{"formula": "CsKTe3", "sg": "Cmc21", "case": "(110) surface, 6.9 Å film", "xc": "PBE+D3", "remark": "doubtful: it includes the strain energy of another functional's geometry", "surface energy per unit area [J/m²]": 0.25}
{"formula": "Y₃LaP₄", "sg": "I4/mmm, #139", "xc": "WC", "density of states within about 0.4 eV of the Fermi energy [states/eV per atom]": 0.130}
{"formula": "rock-salt sodium fluoride", "sg": "Fm-3m, #225", "case": "(001) surface, 13.9 Å slab", "xc": "DFT-PBEsol", "mean nearest-neighbour distance [Å]": 2.312, "film thickness t from the outermost nuclear positions [Å]": 11.60, "shortest nearest-neighbor distance [Å]": 2.302}
{"formula": "ordered NbAs₀.₅P₀.₅", "sg": "Pc, #7", "case": "(010) surface, 9.6 Å slab", "xc": "WC", "remark": "doubtful: it includes the strain energy of another functional's geometry", "surface energy per unit area [J/m²]": 2.15}
{"formula": "body-centered cubic vanadium", "xc": "SCAN", "density of states within about 0.4 eV of the Fermi energy [states/eV per atom]": 1.594}
{"formula": "VN (vanadium mononitride)", "sg": "P6₃/mmc, #194", "case": "(10-10) surface, 7.1 Å slab", "measured": "VN (Fm-3m): work function = 2.75 eV (thermionic emission)", "xc": "DFT-r2SCAN", "work function Φ [eV]": 4.28}
{"formula": "orthorhombic nickel germanide", "case": "(001) surface, 11.5 Å slab", "xc": "RPBE", "work function Φ [eV]": 4.06}
{"formula": "RuO₂ (ruthenium(IV) oxide)", "sg": "P4₂/mnm, #136", "case": "(001) surface, 6.2 Å slab", "xc": "DFT-PBEsol", "surface energy per unit area [J/m²]": 1.96}